DFT results

clean W(110) vs. a-Si3N4, σ(NH2) = 4.3 nm⁻², σ(NH) = 4.3 nm⁻², initial uptake of bis(cyclopentadienyl)dihydridomolybdenum after the inhibitor acetylacetone (enol) (100 Pa; a layer with a one-molecule gap in each cell wherever it stays), p_precursor = 10 Pa
functional: transition-state theory on rev-vdW-DF2//r2SCAN+rVV10 (no better than guessing on published processes)
remark: this method missed its lab check on sticking probabilities; first steps on ideal surfaces, not a film's selectivity; one patch of a glass that a learned potential made; the slab has a lower form; this approach missed its lab check on selectivity; uptake on W(110) may be too high
orders of magnitude by which uptake on W(110) is faster than on Si3N4 at 150 °C: 21.3
orders of magnitude by which uptake on W(110) is faster than on Si3N4 at 250 °C: 18.3
orders of magnitude by which uptake on W(110) is faster than on Si3N4 at 350 °C: 16.2